An O atom (bonded to 1 Ga and 2 Zn; 3.41 Å from the defect) at an O vacancy (charge +2; the missing O was bonded to 1 Ga and 3 Zn; nearest metals Ga at 2.1 Å, Zn at 2.3 Å, Zn at 2.4 Å, Zn at 2.5 Å and Zn at 3.2 Å) in a-Ga-Zn-O (cation ratio Ga:Zn = 1:2) was studied in DFT (r2SCAN) (remark: not checked against measurements; a learned potential made the glass; without the cell's charged background, about 0.2 eV higher per unit of positive charge; with the core hole its sign may differ), where its initial-state O 1s core-level shift (CLS) from the mean O binding energy in the defect-free film equals 0.52 eV and its initial-state contribution to the O 1s binding energy shift, referenced to the same atom with no defect present equals 0.23 eV.

An O atom (bonded to 2 In and 2 Zn; 3.84 Å from the defect) at interstitial H (charge -1; as a hydroxyl; nearest metals Zn at 2.2 Å, Zn at 2.4 Å, Zn at 2.5 Å, Zn at 2.5 Å and Zn at 2.6 Å) in a-In-Zn-O (cation ratio In:Zn = 1:3) was studied in DFT (r2SCAN) (remark: not checked against measurements; a learned potential made the glass; it may ionize in a larger cell; metals trap two of the electrons, and in HSE06 such forms are almost never as stable as charge +1; without the cell's charged background, about 0.2 eV higher per unit of positive charge; with the core hole its sign may differ), where its initial-state O 1s core-level shift (CLS) from the mean O binding energy in the defect-free film equals 0.31 eV and its initial-state contribution to the O 1s binding energy shift, referenced to the same atom with no defect present equals 0.07 eV.

An O atom (bonded to 3 Ga; 3.18 Å from the defect) at interstitial H (charge -1; as H on metal; nearest metals Ga at 1.5 Å, Ga at 2.5 Å, Ga at 2.8 Å, Ga at 3.2 Å and Ga at 3.4 Å) in Ga₂O₃ (amorphous) was studied in DFT (r2SCAN) (remark: not checked against measurements; a learned potential made the glass; usually not the lowest form at this charge; without the cell's charged background, about 0.2 eV higher per unit of positive charge; with the core hole its sign may differ), where its initial-state O 1s core-level shift (CLS) from the mean O binding energy in the defect-free film equals -0.67 eV and its initial-state contribution to the O 1s binding energy shift, referenced to the same atom with no defect present equals -0.39 eV.

An O atom (bonded to 3 In and 1 Zn; 2.89 Å from the defect) at an O vacancy with one H 4.4 Å away (charge -1; as H on metal; the missing O was bonded to 3 In; the metals nearest to the vacant site are In at 1.5 Å, In at 2.2 Å, Ga at 2.5 Å, In at 2.7 Å and In at 3.5 Å) in amorphous InGaZnO_x (In/Ga/Zn molar ratio 3/1/2) was studied in DFT (r2SCAN) (remark: not checked against measurements; a learned potential made the glass; it may ionize in a larger cell; metals trap two of the electrons, and in HSE06 such forms are almost never as stable as charge +1; includes a lasting rearrangement of the glass; without the cell's charged background, about 0.2 eV higher per unit of positive charge; with the core hole its sign may differ), where its initial-state O 1s core-level shift (CLS) from the mean O binding energy in the defect-free film equals 0.05 eV and its initial-state contribution to the O 1s binding energy shift, referenced to the same atom with no defect present equals 0.14 eV.